Simulation summary

Calculations on tetragonal perovskite KMnF3 in I4/mcm with r2SCAN+U yield a Mn–F nearest-neighbor distance of 2.10 Å and a K–F nearest-neighbor distance of 2.76 Å. Calculations on TiPd3Au2 in Cmmm with r2SCAN meta-GGA yield a Ti–Pd nearest-neighbor distance of 2.73 Å and a Pd–Au nearest-neighbor distance of 2.75 Å. Calculations on Ba3OSeS in P21/m with r2SCAN+rVV10 yield a Ba–O nearest-neighbor distance of 2.38 Å, a Ba–S nearest-neighbor distance of 3.04 Å and a Ba–Se nearest-neighbor distance of 3.26 Å. Calculations on C6H2N6O2 in P21/c with r2SCAN+rVV10 yield a H–N nearest-neighbor distance of 1.02 Å, a C–O nearest-neighbor distance of 1.22 Å, a N–N nearest-neighbor distance of 1.31 Å and a C–N nearest-neighbor distance of 1.33 Å. Calculations on Ba7In(BO3)6 in R-3 with r2SCAN meta-GGA yield a B–O nearest-neighbor distance of 1.37 Å, an In–O nearest-neighbor distance of 2.18 Å and a Ba–O nearest-neighbor distance of 2.64 Å. Calculations on RbCuMgCl6 in C2 with r2SCAN+rVV10 yield a Cu–Cl nearest-neighbor distance of 2.18 Å, a Mg–Cl nearest-neighbor distance of 2.37 Å and a Rb–Cl nearest-neighbor distance of 3.23 Å. Calculations on Ca2Pd5Zn2Sb in P4/mbm with r2SCAN meta-GGA yield a Pd–Zn nearest-neighbor distance of 2.50 Å, a Ca–Zn nearest-neighbor distance of 2.82 Å and a Pd–Sb nearest-neighbor distance of 2.85 Å. Calculations on YAgInSn in Pmmm with r2SCAN meta-GGA yield an Ag–In nearest-neighbor distance of 3.14 Å and an Y–Sn nearest-neighbor distance of 3.14 Å. Calculations on NiPd5Se in P4/mmm with r2SCAN meta-GGA yield a Pd–Se nearest-neighbor distance of 2.55 Å, a Ni–Pd nearest-neighbor distance of 2.72 Å and a Pd–Pd nearest-neighbor distance of 2.72 Å. Calculations on YRu4Ge6 in I-42m with r2SCAN meta-GGA yield a Ru–Ge nearest-neighbor distance of 2.38 Å and an Y–Ru nearest-neighbor distance of 3.08 Å. With r2SCAN meta-GGA, we obtain for Sc7GaS5 in Cmcm a Sc–S nearest-neighbor distance of 2.52 Å and a Sc–Ga nearest-neighbor distance of 2.77 Å. With r2SCAN+rVV10, we obtain for LaZnAsSe in R-3m a Zn–As nearest-neighbor distance of 2.56 Å and a La–Se nearest-neighbor distance of 2.86 Å. Calculations on InHfTe2 in R3m with r2SCAN+rVV10 yield a Hf–Te nearest-neighbor distance of 2.88 Å and an In–Te nearest-neighbor distance of 3.37 Å. With r2SCAN meta-GGA, we obtain for YTiSi in P4/nmm a Ti–Si nearest-neighbor distance of 2.70 Å and an Y–Si nearest-neighbor distance of 2.97 Å. Calculations on Cs2UF6 in P-3m1 with r2SCAN+U yield a U–F nearest-neighbor distance of 2.19 Å and a Cs–F nearest-neighbor distance of 3.05 Å. With r2SCAN meta-GGA, we obtain for Y3Ni8Sn in R3m a Ni–Ni nearest-neighbor distance of 2.47 Å, a Ni–Sn nearest-neighbor distance of 2.82 Å and an Y–Ni nearest-neighbor distance of 2.86 Å.